First-principles data

the elementary step Ir(cyclo[CH₂CHCHCHCHCH])(MeCp)(ads) → Ir(MeCp)(ads) + cyclo[CH₂CHCHCHCHCH](ads) on Ir(100) was studied in harmonic transition-state theory on optB88-vdW//rev-vdW-DF2 (remark: the same calculation in rev-vdW-DF2 missed its lab check on barriers; the barrier may be too low, as DFT didn't follow the whole path), where its log10 of the backward rate constant in s⁻¹ (300 °C, per site at unit coverages) equals -0.5.